When tetragonal Tl2CdSe4 in I-4, No. 82 is calculated with r2SCAN+rVV10, the energy above hull is 42 meV/atom, the cohesive energy is 2.78 eV/atom, the density is 6.78 g/cm³ and the formation energy with spin-orbit coupling is -0.374 eV/atom. When tetragonal Zn3Ga2Cr12S24 in I-4m2, No. 119 is calculated with r2SCAN shifted to the HSE06 gap, the refractive index at long wavelengths is 2.83, the electronic permittivity is 7.99, the refractive index at 589 nm is 3.24, the birefringence at long wavelengths is 0.009, the birefringence at 589 nm is 0.046 and the onset of direct absorption at 1 per μm is 2.17 eV. We ran r2SCAN+rVV10 shifted to the HSE06 gap on monoclinic Na2MgUSe4 in P2/m, No. 10 and found that its refractive index at 589 nm (at 36° from c) is 2.25, its refractive index at 589 nm (at 17° from a) is 2.42 and its refractive index at 589 nm (along b) is 2.53. When monoclinic Ba3Zn2Sn2 in C2/m, No. 12 is calculated with DFT (r2SCAN), the absorption of a small sphere in water (400 to 700 nm) is 19 μm²/μm³ and the absorption of a small sphere in water (700 to 1350 nm) is 6.7 μm²/μm³. We ran DFT (r2SCAN) on tetragonal BaScMgPt2 in I-4m2, No. 119 and found that its elastic constant (C11) is 106 GPa, its elastic constant (C12) is 52.6 GPa, its elastic constant (C13) is 58.4 GPa, its elastic constant (C33) is 105 GPa, its elastic constant (C44) is 23.0 GPa and its elastic constant (C66) is 40.7 GPa. We ran DFT (r2SCAN) on orthorhombic Pd3InO6 in Cmmm, No. 65 and found that its energy of formation is -0.9 eV/atom. We ran r2SCAN+rVV10 on orthorhombic CrO3 in Pnma, No. 62 and found that its nearest neighbours (Cr–O) is 1.56 Å. We ran DFT (r2SCAN) on trigonal TiTa2Fe8Al in P3m1, No. 156 and found that its magnetisation is 1.12 T and its spin polarisation at Fermi level is 19 %.